copper cobaltite (CuCo2O4) [I4_1/amd] by r²SCAN => largest atomic moment 0.52 μB, magnetisation 0.00 T